Simulation summary

Crystal; Case; Method; Remark; Bond dissociation energy at 0 K [eV]
the gas-phase dissociation Co(EtCp)H → CoH + EtCp; -; r2SCAN-D4//ωB97X-D3(BJ); not checked against measurements; 3.19
the gas-phase dissociation HfF4(SMe2) → HfF3(SMe2) + F; -; r2SCAN-D4//ωB97X-D3(BJ); not checked against measurements; 6.96
reaction ZnCl(NSi2H6)(g) → ZnCl(g) + NSi2H6(g); -; PBE0-D3(BJ)//ωB97X-D3(BJ); not checked against measurements; 3.71
the gas-phase dissociation CrCl → Cr + Cl; -; ωB97M-V//ωB97X-D3(BJ); not checked against measurements; 3.92
the gas-phase dissociation TiF3Cl → TiF2Cl + F; -; ωB97M-V//ωB97X-D3(BJ); not checked against measurements; 5.43
vapor-phase Te(SiH3) splitting into one tellurium atom and SiH3; -; ωB97M-V//ωB97X-D3(BJ); not checked against measurements; 2.69
the gas-phase dissociation Me-amd → CH3NC(CH3)N + CH3; parent molecule: the neutral radical of the N,N'-dimethylacetamidinato ligand; B2GP-PLYP-D3(BJ)//ωB97X-D3(BJ); not checked against measurements; 3.08
dissociation of MoF2Cl2 into MoF2Cl and Cl in the gas phase; -; PBE0-D3(BJ)//ωB97X-D3(BJ); not checked against measurements; 3.35
the gas-phase dissociation SiH3(CH2Ph) → SiH3 + CH2Ph; -; B2GP-PLYP-D3(BJ)//ωB97X-D3(BJ); "not checked against measurements; spin-contaminated"; 3.30
gas-phase dissociation SeH(NEtMe) → SeH + NEtMe; -; r2SCAN-D4//ωB97X-D3(BJ); not checked against measurements; 1.80
the gas-phase dissociation SiF3(OSiH3) → SiF3 + SiH3O; -; B2GP-PLYP-D3(BJ)//ωB97X-D3(BJ); not checked against measurements; 6.21
the gas-phase dissociation YCp2 → YCp + Cp; -; r2SCAN-D4//ωB97X-D3(BJ); "not checked against measurements; a ground state's spin is unsure"; 4.46